DFT-PBEsol run on ScHfN2 in R-3m finished: bulk modulus K = 245 GPa
PET-OMAD-S (machine-learned potential) run on RbTlO2 in R-3m finished: bulk modulus K = 79 GPa